DFT results

We ran r2SCAN with semicore states on an O atom (bonded to 1 In and 3 Zn at 2.01 to 2.10 Å) in In-Zn-O in the amorphous phase (In:Zn at. ratio 1:3) (defect-free, quenched sample 6) (remark: such values missed their lab check; a learned potential made the glass; the sign means little, as η is near 1) and found that its nuclear quadrupole coupling constant C_Q of ¹⁷O is 2.23 MHz.